Computed values

With PBEsol, we obtain for a substitutional tantalum impurity at the cobalt site in CsCl-type cobalt monoaluminide (1 out of 16) a density of states within about 0.4 eV of the Fermi level of 0.582 states/eV per atom, a spin polarisation near the Fermi level of 13.21 %, a net spin moment of the cell of 3.636 μB and a largest spin moment on one atom of 0.507 μB.
With LDA, we obtain for PdAg2 in I4/mmm, tetragonal a density of states within about 0.2 eV of the Fermi level of 0.347 states/eV per atom and a mean Fermi velocity of 9.046 10⁵ m/s.
Calculations on a (11-20) slab of Ga4BAs3Sb2 in R3m, rhombohedral (8.0 Å thin film) with vdW-DF3-opt2 yield an ionization potential of 4.96 eV.
With HSE12s, we obtain for the (100) surface of Ta5Co in C2/m (14.4 Å film) a calculated band gap of 0.00 eV.
Calculations on FePt4Pd4 in I4/mmm, tetragonal with MS1 yield a density of states within about 0.4 eV of the Fermi level of 0.981 states/eV per atom, a spin polarisation near the Fermi level of -7.19 % and a largest spin moment on one atom of 3.478 μB.
Calculations on a substitutional hafnium impurity at the yttrium site in tetragonal yttrium dicarbide (1 out of 8) with LDA (remark: doubtful: it includes the strain energy of another functional's geometry) yield a substitution energy of 0.76 eV.
With BLYP, we obtain for a neutral O interstitial in TiIrP in Pnma (24-atom cell) a density of states within about 0.4 eV of the Fermi level of 0.400 states/eV per atom.
With HISS, we obtain for Cl substituting for S (site 3 of 7) in Hf2Zr2S7Te in Pm (1 in 14) a density of states within about 0.4 eV of the Fermi level of 0.227 states/eV per atom.
With LDA, we obtain for a (010) slab of In2SnTeO8 in Cmmm, orthorhombic (10.5 Å thin film) an electron affinity of 6.52 eV.
Calculations on a (11-20)-cut slab of SrPdSb (thickness t ≈ 9 Å (ordered-cell indices), As substitution at the outermost Sb sites) with PBEsol yield a work function of 3.65 eV.
With r2SCAN+SOC, we obtain for a substitutional cadmium impurity at the calcium site (18-fold site) in Ca3Pt4Zn7 in P-1, triclinic (1 out of 6) a density of states within about 0.4 eV of the Fermi level of 0.365 states/eV per atom.
With r2SCAN, we obtain for Rb6Tl3As2P in C2, monoclinic (remark: doubtful) an electron effective mass of 0.88 m_e.
Calculations on a substitutional mercury impurity at the gallium site in hexagonal YGaO3 in P63cm, hexagonal (1 out of 6) with r2SCAN yield a lattice constant a of 6.129 Å, a lattice constant c of 11.69 Å, a mean distance from the doped site to its 5 nearest neighbours of 2.226 Å and a change in volume per atom of 3.144 %.
With SCAN+rVV10, we obtain for a (10-10) slab of La3BiSe2 in P-3m1, trigonal (3.8 Å thin film) (remark: doubtful: it includes the strain energy of another functional's geometry) a surface energy of 1.03 J/m2.
Calculations on a substitutional hafnium impurity at the scandium site (15-fold site) in Sc2Ni12P7 in P-6, hexagonal (1 out of 4) with HSEsol yield a density of states within about 0.4 eV of the Fermi level of 0.307 states/eV per atom.
Calculations on alpha-FeSO4 in Cmcm with PBEsol (remark: doubtful: it relaxed to a cell whose proportions differ from the given one's by over 8%) yield a density of states within about 0.4 eV of the Fermi level of 0.454 states/eV per atom, a spin polarisation near the Fermi level of -100 % and a largest spin moment on one atom of 3.465 μB. Experiment gives it an ordered moment of 4.1 μB (CrVO4 type, for Fe).
With r2SCAN, we obtain for a neutral vacant tellurium site (site 2 of 3) in In4GaTe3Se2 in Cm, monoclinic (calculated in a cell of 30 atoms) a density of states within about 0.4 eV of the Fermi level of 0.328 states/eV per atom.
Calculations on Ni2B2ClF9 in P1, triclinic (intermediate pair) with PBEsol+DMFT (remark: not the ground state) yield a largest lasting moment of a d shell in the paramagnet of 1.939 μB and a largest instantaneous moment of a d shell of 1.954 μB.
With MEAM (force field), we obtain for the (0001) surface of 9R Li in R-3m (14.9 Å film) a surface energy of 0.37 J/m2.
Calculations on a (11-20) slab of BaBePH in P3m1, trigonal (17.9 Å thin film) with r2SCAN+D4 yield a calculated smallest direct gap of 2.025 eV.
With r2SCAN, we obtain for a neutral vacant magnesium site (site 1 of 2) in Mg5Pd4In4 in P-1, triclinic (26-site supercell, all Δμ = 0 relative to the elemental phases) a formation energy of 1.54 eV.
With SG4, we obtain for the (001) surface of LiPoO2Br in P21/m (14.3 Å film) (remark: doubtful: it includes the strain energy of another functional's geometry) a surface energy of 0.73 J/m2.
Calculations on a (110) slab of Ti2NbSn in Ama2, orthorhombic (10.7 Å thin film) with HSE06 yield a calculated band gap of 0.00 eV.
Calculations on a substitutional nickel impurity at the cobalt site in Ta9Co2S6 in P-62m, hexagonal (1 out of 4) with HISS yield a density of states within about 0.4 eV of the Fermi level of 0.319 states/eV per atom.
Calculations on Fe substituting for Ir in Mo3Ir in Pm-3n (1 in 8) with PBEsol yield a substitution energy of 0.53 eV.
With PET-MAD-S 1.6 (machine-learned potential), we obtain for K2IClF2 in I4mm, tetragonal a volume of 25.1 Å³/atom.
Calculations on a neutral vacant tungsten site (6-fold site) in YAgW2O8 in C2/m, monoclinic (calculated in a cell of 24 atoms) with PBE0 yield a calculated widest gap near the Fermi level of 2.411 eV, a calculated gap between filled and empty levels of 2.411 eV, a net spin moment of the cell of 2 μB and a largest spin moment on one atom of 0.557 μB.
Calculations on a (101) slab of Nb5IrRh4 in P4/mmm, tetragonal (11.2 Å thin film) with PBEsol yield a surface energy of 2.82 J/m2.
Calculations on a (100) slab of WRu4Al3 in I4/mmm, tetragonal (10.6 Å thin film) with PBEsol yield a calculated band gap of 0.00 eV.
With vdW-DF-cx, we obtain for a neutral H vacancy in Rb2KTeH in P4/mmm (40-atom cell) a net spin moment of the cell of 1 μB and a largest spin moment on one atom of 0.158 μB.
Calculations on a neutral interstitial argon atom in Ba3FeO4 in R-3c, rhombohedral (32-site supercell, all Δμ = 0 relative to the elemental phases) with r2SCAN yield a formation energy of 3.55 eV.
Calculations on a neutral P vacancy in RbKAgP in P21/m (32-atom cell) with PBEsol (remark: doubtful) yield a net spin moment of the cell of 0.249 μB and a largest spin moment on one atom of 0.010 μB.